First-principles data

formula & symmetry & system & functional & result \\
\hline
Sn$_{2}$CGe (11-20) surface & R3m, No. 160 & 7.8 Å thin film & DFT-PBEsol & ionization energy 4.29 eV \\
Ag3Cd & P63/mmc & (0001) surface, 4.8 Å film & RPBE & work function 4.19 eV \\